monoclinic HfO<sub>2</sub>, vacancy–sulfur complex (Vac<sub>O</sub>–S<sub>O</sub>); hybrid DFT (HSE06) (remark: a level of S_O–v_O may be missing); binding energy (energy released on pairing) for E<sub>F</sub> = E<sub>v</sub> + E<sub>g</sub>/2 1.40 eV; binding energy (energy released on pairing) for n-type limit, E<sub>F</sub> = E<sub>c</sub> 0.47 eV; binding energy (energy released on pairing) for neutral defects 0.34 eV